Within DFT-r2SCAN, Si-terminated C54 TiSi2(010) with a flat, clean surface (cut with its top layer 0.62 Å above the next (Si) layer, primitive surface cell, with a the shortest axis and c the longest) (remark: not checked against measurements) is found to have a fraction of electrons reflected into another band of 0.16.